Calculated properties

| Crystal | Symmetry | Case | Functional | Remark | Result |
|---|---|---|---|---|---|
| Pca2_1 HfO2:(Y,Ti) with 6.25% Y and 3.12% Ti on the cation sublattice and 1.56% charge-compensating V_O on the O sublattice | - | stress-free, one quasi-random Hf29Y2TiO63 cell, uniform polarization reversal with the polar and spacer layers swapping roles | r2SCAN+rVV10 | another path to the same state is lower | volume per cation at the transition state 35.50 Å3; calculated band gap E_g (at the transition state) 3.64 eV |
| gas-phase formation of SiH2ClNHN(CH3)2 and HCl from SiH2Cl2 and (CH3)2NNH2 by protonolysis | - | - | transition-state theory with Eckart tunneling on CCSD(T)//ωB97X-D3(BJ) | the same calculation in ωB97M-V missed its lab check on rates | log10 of the high-pressure-limit rate constant (cm³ molecule⁻¹ s⁻¹) at 100 °C -20.3; log10 of the high-pressure-limit rate constant (cm³ molecule⁻¹ s⁻¹) at 200 °C -19.2; log10 of the high-pressure-limit rate constant (cm³ molecule⁻¹ s⁻¹) at 300 °C -18.4; log10 of the high-pressure-limit rate constant (cm³ molecule⁻¹ s⁻¹) at 400 °C -17.9 |
| 3C-SiC | F-43m | Pt substitutional on C (PtC), charge +1, 1 unpaired electron, no free-carrier scattering, 1e20 defects/cm³, 300 K, relaxation-time approximation | r2SCAN + T-matrix and Boltzmann transport | this method missed its lab check on dopants that give free carriers; the defect's scattering is probably a little low; leaves out scattering by the defect's spin or reorientation | phonon frequency at 50% cumulative lattice thermal conductivity 5.9 THz; phonon mean free path at 50% cumulative thermal conductivity 110 nm |
| an isolated pair of neutral Mo and Te atoms | - | lowest electronic state found, relative to the separate atoms | scalar-relativistic ωB97M-V | not checked against measurements | potential energy of interaction with the atoms 0.35 Å apart 8491.0 eV; potential energy of interaction with the atoms 0.4 Å apart 5832.6 eV; potential energy of interaction with the atoms 0.45 Å apart 4193.2 eV; potential energy of interaction with the atoms 0.5 Å apart 3118.8 eV; potential energy of interaction with the atoms 0.6 Å apart 1795.2 eV; potential energy of interaction with the atoms 0.7 Å apart 1038.5 eV |
| individual W ad-atom on W(110) whose topmost layer has one in four atoms replaced by Si | - | - | r2SCAN+rVV10 | the added element's arrangement is assumed | shortest adatom–Si bond length at the global-minimum site 2.39 Å; adatom height at the lowest-energy site, relative to the outermost atom of the clean surface 1.43 Å; Bader charge at the most stable site -0.32 e; absolute value of the Hirshfeld-projected spin moment on the adatom, most stable site 0.00 μB |
| wurtzite ZnO | P63mc | S–Sn defect pair (SO–SnZn), charge +2, C3v symmetry, atom: the defect's S, with 3 Zn and 1 Sn as neighbours | DFT-r2SCAN | further local modes may be missing | on-site IFC along the stiffest principal axis (rest of the lattice fixed) 13.8 eV/Å²; on-site IFC (intermediate axis, other atoms fixed) 11.3 eV/Å²; on-site force constant along the softest direction (all other atoms fixed) 11.3 eV/Å² |
| gas-phase ligand-exchange reaction SiCl(CH3)3 + SiH2Cl2 → SiCl2(CH3)2 + SiH2ClCH3 | - | - | ωB97X-D3(BJ) | - | bond length r(Si–C) (reactant 1, reacting bond) 1.86 Å; Mayer bond order of the reacting Si-C bond in the first reactant 1.15; Si partial charge in the first reactant (Hirshfeld scheme) 0.39 e; Si–Cl bond length (reacting bond, second reactant) 2.04 Å; MBO of the reacting Si–Cl bond in reactant 2 1.18; charge on the silicon centre in the second reactant by Hirshfeld partitioning 0.35 e |
| Mg3Sn | P63/mmc | - | DFT-r2SCAN | - | unit-cell edge length a 6.290 Å; c 5.177 Å |
| Al-terminated C2/m CuAl(001) with 8.2 O atoms per nm², deposited at random and annealed | - | mean of 2 samples, cut with its top layer 0.22 Å above the next (Al) layer, termination variant 1, 146 Å² surface cell, cell with β = 125° | DFT-r2SCAN | not checked against measurements; the bare face reconstructs in this cell | k∥-conserving fraction of electron reflection 0.30; proportion of electrons scattered into another band on reflection 0.59 |
| C | Fd-3m | interstitial Frank partial, Burgers vector 1/3⟨111⟩, line along ⟨110⟩, fault plane (111), core structure: 5/7 ring, with every atom fourfold, dipole array with cores 13 Å apart | DFT-r2SCAN | not checked against measurements | E_core (r_c = b) 2.867 eV/Å; E_core + E_el + E_SF per unit length of dislocation 3.856 eV/Å; elastic energy prefactor Kb²/(4π) of the dislocation line 1.253 eV/Å; dislocation excess volume per unit length 1.9 Å³/Å |
| monoclinic (P21/c) Hf0.5Zr0.5O2 with Al on 6.25% of the cation sites and compensating vacancies on 1.56% of the O sites | - | clamped to the polar phase's (001) plane at +3% biaxial strain, in its own lowest orientation, one quasi-random Hf15Zr15Al2O63 cell | DFT (LDA) | not checked against measurements | pseudocubic lattice parameter, shortest axis 5.037 Å; middle pseudocubic lattice parameter 5.127 Å; max(a_pc, b_pc, c_pc) 5.334 Å |
| the gas-phase dissociation W(CO)2(NO)⁺ → W(CO)(NO) + CO⁺ | - | - | ωB97M-V//ωB97X-D3(BJ) | not checked against measurements | reaction energy for dissociation at 0 K 9.27 eV |
| fluorinated beta-Ga2O3(010), 11.6 F/nm² | - | reaction GaI3* → Ga vacancy + GaI3(g) at a top Ga atom (originally bonded to 3 F and 2 O), 1.37 nm² cell | RPBE//r2SCAN+rVV10 | not checked against measurements; a state may be metastable; the surface is metastable, as it has a lower form | etch product desorption energy 1.30 eV |
| c-In2O3 | - | P substitutional on O (PO) | DD-RSH-CAM | an unsure finite-size correction; the host's gap may be too wide; this method missed its lab check | (+5/+3) defect level above the top of the valence band 3.02 eV; (+5/+3) defect level below the bottom of the conduction band 0.66 eV |
| SiCl(CH3)2 on Ru(0001) | - | - | rev-vdW-DF2 | - | q_Bader(ads) 0.06 e; ΔΦ upon adsorption (1 adsorbate per 1.02 nm²) -0.50 eV; highest adsorbate normal-mode frequency (harmonic approximation) 3009 cm-1 |
| InGaZnO4 (amorphous, low density, 5.24 g/cm³) | - | In atom (bonded to 5 O; 3.75 Å from the defect) at an O vacancy (charge 0; the missing O was bonded to 1 Ga and 3 Zn; nearest metals Ga at 1.6 Å, Zn at 1.7 Å, Zn at 2.5 Å, Zn at 2.6 Å and Zn at 3.7 Å) | LAK on r2SCAN geometries | such values missed their lab check, which had only other elements; a learned potential made the glass | ¹¹⁵In nuclear quadrupole coupling constant (C_Q) 187 MHz |
| NiAl(110) (clean surface) | - | surface Ni atom (bonded to 6 Al and 4 Ni, and to O of the adsorbate; 0.2 Å below the adsorbate-free surface's top heavy atom) beside reacted Cr(CO)6 (split into C5CrO5 (on Al and Ni) and CO (on Ni)), coverage 1.08 per nm² | RPBE ΔSCF on r2SCAN+rVV10 geometries | its lab check passed, but had no case like this; other products may be lower | Ni 2p3/2 BE (vs. E_F, one-point calibration to experiment) 852.34 eV; Ni 2p3/2 BE shift from the substrate signal -0.53 eV |
| gas-phase dissociative ionization e⁻ + ZnMe(SMe) → Zn(SMe)⁺ + CH3 + 2 e⁻ | - | - | r2SCAN-D4//ωB97X-D3(BJ) | not checked against measurements | thermodynamic threshold energy at 0 K 10.80 eV |
| TaF5 adsorbate on a fluorinated m-HfO2(-111) slab, 18.3 F atoms/nm² | - | coverage 0.76 per nm², intact | r2SCAN+rVV10 | the surface is metastable, as it has a lower form; a bond of the surface opens | total Bader charge summed over the adsorbate atoms, net of nuclear charge -0.01 e; adsorbate-induced shift of the vacuum level -0.62 eV |
| the gas-phase dissociative ionization e⁻ + SiF4(NHMe2) → SiF4⁺ + HNMe2 + 2 e⁻ | - | - | ωB97M-V//ωB97X-D3(BJ) | not checked against measurements | thermodynamic threshold energy at 0 K 15.67 eV |
| Cu(100) surface carrying 15.8 adsorbed bromine atoms per nm², with no termination before adsorption | - | removal of one surface atom as CuBr2(g), 1.01 nm² cell | r2SCAN+rVV10 | not checked against measurements; a rebuilt layer, which a real surface needn't reach; an upper bound | energy cost of removal at the easiest site found, with any ligands abstracted from the surface 2.60 eV |
| the reaction HCO* → CO* + H* on Al/Sc-terminated Al3Sc(111) | - | - | harmonic transition-state theory on r2SCAN+rVV10//rev-vdW-DF2 | the same calculation in rev-vdW-DF2 missed its lab check on barriers | base-10 logarithm of the forward reaction rate constant in s⁻¹ at 200 °C 4.8; base-10 logarithm of the forward reaction rate constant in s⁻¹ at 300 °C 6.6; base-10 logarithm of the forward reaction rate constant in s⁻¹ at 400 °C 7.8; lg(k_rev/s⁻¹) at 300 °C, site-normalised, unit coverages 6.6 |
| gas-phase dissociation MoO2Et → Mo(O)Et + O | - | - | r2SCAN-D4//ωB97X-D3(BJ) | not checked against measurements | D_0 6.99 eV |
| gaseous RuH2Cl | - | name: chlorodihydridoruthenium | ωB97X-D3(BJ) | a species has a lower, rearranged form | ω_harm (mode 1 of 6, numbered by increasing wavenumber) 422 cm-1; ω_harm (mode 2 of 6, numbered by increasing wavenumber) 464 cm-1; ω_harm (mode 3 of 6, numbered by increasing wavenumber) 532 cm-1; ω_harm (mode 4 of 6, numbered by increasing wavenumber) 746 cm-1; ω_harm (mode 5 of 6, numbered by increasing wavenumber) 2243 cm-1; ω_harm (mode 6 of 6, numbered by increasing wavenumber) 2299 cm-1 |